DFT results

When Ag3In (space group P-6m2) is calculated with N12-SX, the density of states within about 0.2 eV of the Fermi level is 0.181 states/eV per atom.

When Hf2V2C3N (space group Pmmm) (with the lattice vectors of Hf2Ta2C3N) is calculated with BEEF-vdW, the density of states within about 0.2 eV of the Fermi level is 0.445 states/eV per atom.

We ran WC on SrPdCu2 (space group R-3m) (remark: doubtful) and found that its density of states within about 0.2 eV of the Fermi level is 0.387 states/eV per atom.

We ran HSE12s on VTa2NbC4 (space group Cmmm) and found that its density of states within about 0.2 eV of the Fermi level is 0.322 states/eV per atom.

When ordered LaP0.5Sb0.5 (space group P4/mmm) (with the lattice vectors of La2AsSb) is calculated with r2SCAN, the density of states within about 0.2 eV of the Fermi level is 0.046 states/eV per atom.

We ran MS-PBEl on Ta2Si3C4Ge (space group I-4m2) (-3% biaxial strain in the (110) plane) and found that its density of states within about 0.2 eV of the Fermi level is 0.525 states/eV per atom and its mean in-plane stress, positive in tension is -7.289 GPa.

We ran TPSS on Ta4Si2CN (space group P-3m1) and found that its density of states within about 0.2 eV of the Fermi level is 0.368 states/eV per atom.

When Al2HfN2 (space group R-3m) is calculated with HSE06+D3(BJ), the density of states within about 0.2 eV of the Fermi level is 0.271 states/eV per atom, the shear modulus (Hill average) is 124.2 GPa, the Young's modulus (Hill average) is 309.6 GPa, the elastic constant C11 is 437.4 GPa, the elastic constant C12 is 95.36 GPa and the elastic constant C13 is 128.5 GPa.

When SrMgAu2Ga2 (space group P-3m1) is calculated with r2SCAN+SOC, the density of states within about 0.2 eV of the Fermi level is 0.331 states/eV per atom.

When Ti2Li (space group I4/mmm) is calculated with HISS, the density of states within about 0.2 eV of the Fermi level is 0.319 states/eV per atom and the mean Fermi velocity is 4.803 10⁵ m/s.

When WRu3 (space group P4/mmm) is calculated with rev-vdW-DF2, the density of states within about 0.2 eV of the Fermi level is 0.995 states/eV per atom, the shear modulus (Hill average) is 158.7 GPa, the Young's modulus (Hill average) is 408.4 GPa, the Poisson's ratio (Hill average) is 0.287, the longitudinal speed of sound in a polycrystal is 6.112 km/s and the transverse speed of sound in a polycrystal is 3.343 km/s.

We ran HSE06 on Li2MgCd (space group Fm-3m) and found that its density of states within about 0.2 eV of the Fermi level is 0.319 states/eV per atom and its mean Fermi velocity is 11.04 10⁵ m/s.

When MoCr7 (space group I4/mmm) (-2% (001) biaxial strain) is calculated with HSE06, the density of states within about 0.2 eV of the Fermi level is 0.384 states/eV per atom, the energy relative to the unstrained cell is 19.91 meV/atom and the mean in-plane stress, positive in tension is -13.73 GPa.

We ran r2SCAN+SOC on BaCuZnSn (space group R3m) and found that its density of states within about 0.2 eV of the Fermi level is 0.565 states/eV per atom and its mean Fermi velocity is 4.614 10⁵ m/s.

We ran r2SCAN+D3(BJ) on ZnIn2 (space group Cmmm) and found that its density of states within about 0.2 eV of the Fermi level is 0.378 states/eV per atom.

We ran r2SCAN on Sc2ZrZn (space group P4/mmm) and found that its density of states within about 0.2 eV of the Fermi level is 0.986 states/eV per atom.

We ran r2SCAN+SOC on La2CuSi (space group Pmmm) (with the lattice vectors of La2AgSi) and found that its density of states within about 0.2 eV of the Fermi level is 0.695 states/eV per atom and its mean Fermi velocity is 3.479 10⁵ m/s.

We ran HSE06 on IrCuZnGa (space group I-4m2) and found that its density of states within about 0.2 eV of the Fermi level is 0.238 states/eV per atom and its mean Fermi velocity is 9.076 10⁵ m/s.

When B8 AlAs (uniaxially strained by +2% along [0001], zero transverse strain) is calculated with SCAN, the density of states within about 0.2 eV of the Fermi level is 0.189 states/eV per atom, the mean Fermi velocity is 6.762 10⁵ m/s, the energy relative to the unstrained cell is 4.194 meV/atom and the uniaxial stress, positive in tension is 3.189 GPa.

We ran PBEsol on ScRhPt2 (space group P4/mmm) (uniaxially strained by +2% along [100], zero transverse strain) and found that its density of states within about 0.2 eV of the Fermi level is 0.846 states/eV per atom, its mean Fermi velocity is 4.181 10⁵ m/s, its energy relative to the unstrained cell is 6.080 meV/atom and its uniaxial stress, positive in tension is 6.316 GPa.

When Ce2TeH4 (space group R-3m) is calculated with mBEEF, the density of states within about 0.2 eV of the Fermi level is 1.875 states/eV per atom, the spin polarisation near the Fermi level is 100 % and the largest spin moment on one atom is 0.904 μB.

When VS2 (space group R-3m) is calculated with TM, the density of states within about 0.2 eV of the Fermi level is 0.417 states/eV per atom, the mean Fermi velocity is 3.154 10⁵ m/s, the spin polarisation near the Fermi level is 2.38 % and the largest spin moment on one atom is 0.763 μB.

When perovskite SrFeO3 ((110)-plane biaxial strain: +3%, cell clamped out of plane) is calculated with rVV10, the density of states within about 0.2 eV of the Fermi level is 0.254 states/eV per atom, the spin polarisation near the Fermi level is -26.82 %, the largest spin moment on one atom is 2.880 μB, the energy relative to the unstrained cell is 22.04 meV/atom and the mean in-plane stress, positive in tension is 9.926 GPa. When unstrained SrFeO3 (cubic perovskite, Pm-3m) is measured, the ordered moment is 2.7 μB (for Fe, 77 K, stoichiometric, helical order).

We ran PBEsol on ZrTi2O (space group Cmmm) and found that its density of states within about 0.2 eV of the Fermi level is 0.634 states/eV per atom and its mean Fermi velocity is 2.923 10⁵ m/s.

We ran r2SCAN on Si5CGe4 (space group I-4m2) (at 6 GPa) and found that its density of states within about 0.2 eV of the Fermi level is 0.033 states/eV per atom.

We ran WC on CaLa2Mg (space group P4mm) (with the lattice vectors of CaLa2Zn) and found that its density of states within about 0.2 eV of the Fermi level is 1.176 states/eV per atom and its mean Fermi velocity is 2.805 10⁵ m/s.

We ran LDA on Sc2AuGa3 (space group P3m1) and found that its density of states within about 0.2 eV of the Fermi level is 0.260 states/eV per atom.

We ran PBEsol on Sc2GaP (space group Cmcm) (+1% (001) biaxial strain) and found that its density of states within about 0.2 eV of the Fermi level is 0.495 states/eV per atom, its energy relative to the unstrained cell is 2.003 meV/atom and its mean in-plane stress, positive in tension is 1.565 GPa.

When ScNiGa5 (space group P4/mmm) is calculated with MS1, the density of states within about 0.2 eV of the Fermi level is 0.354 states/eV per atom.

When WPt2Al (space group P4/mmm) is calculated with PBEsol+SOC, the density of states within about 0.2 eV of the Fermi level is 0.671 states/eV per atom and the mean Fermi velocity is 4.047 10⁵ m/s.

When CuNb2S5O (space group P1) (+1.5% axial strain in the [010] direction) is calculated with r2SCAN, the density of states within about 0.2 eV of the Fermi level is 0.277 states/eV per atom, the energy relative to the unstrained cell is 0.788 meV/atom and the uniaxial stress, positive in tension is 0.766 GPa.

We ran PBEsol+SOC on YMn2O6 (space group P-31m) and found that its density of states within about 0.2 eV of the Fermi level is 0.539 states/eV per atom, its largest spin moment on one atom is 2.366 μB and its largest orbital moment on one atom, in size is 0.024 μB.